Simulation summary

| Formula | Theory | Remark | Result |
|---|---|---|---|
| TaSi2/ZnSe(110) contact | r²SCAN | - | interfacial energy σ 1.57 J m⁻² |
| P4/nmm BaZrN2(001) on Pm-3m BaZrO3(100) | r2SCAN+rVV10 with HSE06 band edges | - | barrier height for holes going from BaZrN2 to BaZrO3 1.61 eV; barrier height for electrons going from BaZrO3 to BaZrN2 -1.09 eV |
| P63/mmc Zr(10-10) on Pmn21 Cu2MgSiSe4(110) | r2SCAN+rVV10 with HSE06 band edges | this method failed a lab check: a barrier's change between two metals on one substrate | n-type Schottky barrier 0.87 eV; p-type Schottky barrier 1.24 eV |
| trigonal CdAs2O6(10-12)/cubic BaSe(100) interface | r2SCAN+rVV10 | - | W_sep 1.15 J m⁻²; minimum atom–atom distance between film and substrate 2.44 Å; dipole-induced potential shift at the interface 2.29 eV |
| Ta/CdTe(110) contact | r²SCAN | - | interfacial energy σ 0.95 J m⁻² |
| cubic ZnSe(110) contacted by cubic MgAg(110) | r2SCAN+rVV10 with HSE06 band edges | this method failed a lab check: a barrier's change between two metals on one substrate | n-type Schottky barrier 0.72 eV; p-type Schottky barrier 1.62 eV |
| C2/m Hf2Te(100) on Pnma YCrO3(100) | r2SCAN+rVV10 with HSE06 band edges | this method failed a lab check: a barrier's change between two metals on one substrate | n-type Schottky barrier 1.64 eV; p-type Schottky barrier 2.79 eV |
| monoclinic ZrTe3(001)/hexagonal CaIn2P2(10-10) interface | r2SCAN+rVV10 | - | minimum atom–atom distance between film and substrate 2.93 Å; dipole-induced potential shift at the interface 1.22 eV |
| Nb3Rh/diamond(111) contact | r²SCAN | - | interfacial energy σ 3.50 J m⁻² |
| BiAl0.25Sc0.75O3/NaNb0.5Sb0.5O3 interface grown on SrTiO3(001) | a dielectric-dependent hybrid + SOC | - | barrier height for holes going from BiAl0.25Sc0.75O3 to NaNb0.5Sb0.5O3 1.355 eV; computed E_g(BiAl0.25Sc0.75O3) 3.411 eV; computed E_g(NaNb0.5Sb0.5O3) 4.694 eV |
| Nb3Te/AlSb(001) contact | r2SCAN with HSE06 band edges | this method failed its lab check | n-type Schottky barrier 1.20 eV; p-type Schottky barrier 0.37 eV |
| Sr0.5Pb0.5TiO3/KNbO3 interface grown on KNbO3(001) | a dielectric-dependent hybrid + SOC | - | barrier height for holes going from Sr0.5Pb0.5TiO3 to KNbO3 0.820 eV; computed E_g(Sr0.5Pb0.5TiO3) 2.622 eV; computed E_g(KNbO3) 2.889 eV |
| vertical In2Se3-tet/MoSSe heterostructure of monolayers | r2SCAN+rVV10 with HSE06 band edges | this method failed a lab check: barrier for holes | barrier height for holes going from MoSSe to In2Se3-tet -0.096 eV |
| cubic CuI(110)/tetragonal ZnSnAs2(110) | r2SCAN+rVV10 with HSE06 band edges | not checked against measurements | barrier height for holes going from CuI to ZnSnAs2 -0.43 eV; barrier height for electrons going from ZnSnAs2 to CuI 1.48 eV |
| Mo(110) on B-ended Mo2B(001) (CuAl2 structure) | r2SCAN+rVV10 | - | W_sep 5.28 J m⁻²; W_ad (capped at 2γ_metal) 5.28 J m⁻²; contact angle θ 55 °; interfacial separation 1.51 Å |
| zircon-type ZrSiO4(100)/orthorhombic SrGa2Te4(010) | r2SCAN+rVV10 with HSE06 band edges | - | barrier height for holes going from ZrSiO4 to SrGa2Te4 -4.10 eV; barrier height for electrons going from SrGa2Te4 to ZrSiO4 1.54 eV |